Task: estimate the HSE06@PBE result for Hg$_{4}$GeS$_{6}$ [Cc] (ε$_{biax}$ = -1.5% in the (001) plane).
Answer: computed band gap 1.13 eV

Q: What does MEAM (force field) give for MnFe$_{3}$ [Pm-3m] (ε$_{biax}$ = +0.5% in the (001) plane)?
A: The lowest optical phonon at the zone centre (negative if imaginary) is 128.5 cm⁻¹.

Task: estimate the revPBE+D3 result for Zn$_{6}$S$_{3}$Te$_{2}$Se [P31m].
Answer: energy of formation -0.66 eV per atom

Q: What does DFT (r2SCAN) give for SrCaRu2O6 [Imm2] (-1.5% uniaxial strain along [100])?
A: The net moment is 0.40 μB per atom.

Task: estimate the PET-OMAD-S (machine-learned potential) result for ordered Sc$_{0.6}$In$_{0.2}$Ga$_{0.2}$N [I4mm] (remark: without LO-TO splitting).
Answer: top optical phonon 700 cm⁻¹

Task: estimate the RPBE result for a freestanding sheet of MnBiInTe$_{4}$ (remark: doubtful).
Answer: work function 4.85 eV

Task: estimate the DFT (r2SCAN) result for rutile titania.
Answer: energy relative to the anatase structure 10.73 meV/atom

Task: estimate the DFT-PBEsol result for HfZrO4 [Pc] (+0.5% biaxial strain in the (001) plane).
Answer: hole mass (harmonic mean over directions) 1.764 m_e, energy relative to the unstrained cell 0.626 meV/atom and mean in-plane stress, positive in tension 2.150 GPa

Task: estimate the DFT-PBEsol result for scandium orthoniobate (ScNbO$_{4}$) [Cmmm] (remark: without LO-TO splitting).
Answer: top optical phonon 795 cm⁻¹

Q: What does DFT (r2SCAN) give for YSc$_{4}$InN$_{6}$ [Amm2] (ε$_{biax}$ = -1.2% in the (001) plane)?
A: The energy relative to the unstrained cell is 2.925 meV/atom and the mean in-plane stress, positive in tension is -2.621 GPa.

Task: estimate the rev-vdW-DF2 result for NiCu$_{2}$ [I4/mmm].
Answer: volume 11.4 Å³ per atom

Q: What does GW (G0W0 from PBE) give for rock-salt BaTe [Fm-3m]?
A: The computed smallest direct gap is 2.965 eV.

Q: What does MACE-MPA-0 (machine-learned potential) give for Pd$_{3}$Ni$_{3}$Zn$_{2}$N$_{2}$ [P4mm]?
A: The shear modulus (Hill average) is 52.46 GPa, the Young's modulus (Hill average) is 142.8 GPa, the elastic constant C11 is 276.5 GPa, the elastic constant C12 is 118.0 GPa, the elastic constant C13 is 122.2 GPa and the elastic constant C33 is 261.5 GPa.

Task: estimate the AM05 result for TaWTiN$_{3}$ [P-62m] (remark: doubtful: it includes the strain energy of another functional's geometry).
Answer: energy relative to the P-6 order 2.878 meV/atom

Q: What does PET-OMAD-S (machine-learned potential) give for YScGaN$_{3}$ [P3m1] (ε$_{biax}$ = -3% in the (0001) plane)?
A: The energy relative to the unstrained cell is 29.80 meV/atom and the mean in-plane stress, positive in tension is -14.64 GPa.

Task: estimate the DFT (r2SCAN) result for SnGe4Te5 [Cm].
Answer: lattice constant a 7.355 Å, lattice constant b 21.26 Å, lattice constant c 4.443 Å, density 5.976 g/cm³, mean distance to the nearest neighbour 2.837 Å and β of the conventional cell 123.1 °